Computed values

IrPd3 (P-6m2), at 4 GPa; SCAN; total DOS at the Fermi energy 1.639 states/eV per atom
W₂Ta₂SSe₇ (P3m1, #156); PBE+D3(BJ); formation enthalpy -0.71 eV per atom